DFT results

H-passivated Si(100)-2×1 surface made up of H–Si–Si–H dimers, band of the symmetric C-H stretch of CH3 bonded to C (one mode per cell) at the reacting site after the step Si-H* + Ru(EtCp)(dmpd) → Si-Ru(EtCp)* + Hdmpd (dmpd = 2,4-dimethylpentadienyl), cell covering 1.2 square nanometres | DFT-PBEsol (remark: not checked against measurements; the product may have lower forms; rough, from few k-points) | IR band intensity per simulation cell (sum over both field directions parallel to the surface) 32 km/mol
A-type La$_{2}$O$_{3}$, vacancy on the La sublattice complexed with a N dopant on an O site, charge -3, spin 1/2, on the O site with 6 La at a mean 2.73 Å, about C1 symmetry, nucleus: La with 6 O at 2.38 to 2.75 Å and 1 N at 2.74 Å, 2.74 Å from the atom with the most spin, mean of 2 alike | r²SCAN on HSE06 geometries | integrated spin magnetization in the atom's Voronoi volume -0.003 electrons
Si-O bond breaking by H$_{2}$F$_{3}$⁻(aq) in SiO$_{2}$ modeled as a Si(OSiH$_{3}$)$_{3}$-OH cluster, 3 additional explicit H₂O, etchant at 1 mol L⁻¹, associative reaction path | ωB97M-V/SMD//B3LYP-D4 (remark: this method missed its lab check) | ΔG of the reactant complex vs. separated reactants (25 °C) 25.2 kJ/mol
monoanion [TeO(C$_{2}$HO$_{4}$)$_{2}$(OH)$_{3}$]⁻ in water solution, octahedral, singlet, ligand bound by 2 carboxyl O, protonated at carboxyl O ×2; ligand, in any protonation state: oxalate | B3LYP-D4/C-PCM with no outer waters | d$_{min}$(Te–O_carboxyl) 2.173 Å | greatest interatomic distance between tellurium and a carboxyl oxygen bonded to it 2.198 Å | Te–oxo bond length 1.836 Å | min. bond length (Te-OH) 1.952 Å | longest Te–OH bond length 1.962 Å
bare Cu$_{2}$O(111) slab, etch step *Cu + *OH + HBr(g) → *Cu-Br + H2O(g) (HBr turning OH into H2O; once the site has reacted with 1 HBr), computational cell spanning 1.24 nm² in the surface plane | HSE06-D3(BJ)//r²SCAN+rVV10 (remark: the surface is metastable, as it has a lower form) | calculated thin-slab energy gap before the reaction step, taking surface states into account 1.93 eV | E$_{HOMO}$ − E$_{vac}$ of the slab before reaction -5.87 eV | E$_{LUMO}$ (slab, before reaction, vs. vacuum) -3.94 eV | calculated post-step slab gap (thin slab, incl. surface states, free of gaseous products) 0.98 eV | highest occupied energy level of the slab relative to vacuum after the reaction step and removal of any gaseous product -5.93 eV | position of the slab's lowest empty electronic level after the step and loss of any gaseous product (vacuum level set to zero) -4.95 eV
zincblende InP [No. 216], interstitial H atom complexed with a Si dopant on an In site, charge +1, spin 1/2, about C3v symmetry, nucleus: P with 1 H at 1.58 Å and 3 In at 2.55 Å, with the most spin | DFT-HSE06 (remark: this charge is never the stable one; the isotropic part lacks core polarization) | isotropic hfcc a(³¹P) 341 MHz | ³¹P anisotropic hyperfine coupling constant b (A∥ = a + 2b) 126 MHz
monolayer MoTe$_{2}$ with an adsorbed Pt_4 cluster, lowest in energy among the flat-lying isomers | r²SCAN+rVV10 | shortest intracluster Pt–Pt distance 2.62 Å | distance to the nearest surface Te atom 2.54 Å | Q$_{Bader}$ of the cluster -1.27 e | μ$_{spin}$(cluster), Hirshfeld 0.0 μB | energy to detach the cluster from the support with its shape held frozen (positive if bound) 5.90 eV
AlH(CH$_{3}$) surface species on the mixed Al–Ni termination of NiAl(110) with cyclopentadienyl (Cp) preadsorbed at an areal density of 3.7 nm⁻², 1.64 nm² of surface per periodic cell | RPBE//rev-vdW-DF2 (remark: the same calculation in rev-vdW-DF2 missed its lab check on clean surfaces) | formation energy using bulk aluminum and the gas-phase CH$_{4}$ molecule as references 0.73 eV